First-principles data

According to DFT (LDA), polar orthorhombic (Pca21) Hf0.5Zr0.5O2 with Ca on 6.25% of the cation sites and compensating vacancies on 3.12% of the O sites ((001) film at +2% biaxial strain, one quasi-random Hf15Zr15Ca2O62 cell, uniform polarization reversal with oxygen crossing the cation planes, through Pbcm) (remark: not checked against measurements) has an energy barrier for polarization reversal of 137.2 meV per formula unit, an energy of the polarization-reversed state with respect to the starting state, for a fixed dopant arrangement of 0.9 meV per formula unit and a Ps along c (ΔP/2) of 64.5 μC/cm2.
At the HSE06 on r2SCAN+rVV10 geometries level, wurtzite AlN with 8.33% Ca and 8.33% Zr on the cation sublattice ((0001) film at -3% biaxial strain, one quasi-random Al40Ca4Zr4N48 cell, uniform polarization reversal through the layered hexagonal structure) (remark: not checked against measurements) shows an energy barrier for polarization reversal of 574.3 meV per formula unit.
At the DFT (LDA) level, Sn-doped polar orthorhombic Hf0.5Zr0.5O2 (Pca2₁) with Sn on 6.25% of cation sites ((111) film at -2% biaxial strain, one quasi-random Hf15Zr15Sn2O64 cell, lowest unconstrained path found for polarization reversal in 32 formula units) (remark: not checked against measurements) shows an energy barrier for polarization reversal of 27.0 meV per formula unit.
At the DFT-r2SCAN level, non-centrosymmetric orthorhombic Pca21 HfO2 with S on 3.12% of the anion positions (stress-free, Hf32O62S2 cell, lowest unconstrained path found for polarization reversal in 32 formula units) (remark: not checked against measurements; the saddle is unconfirmed) shows an energy barrier for polarization reversal of 39.8 meV per formula unit.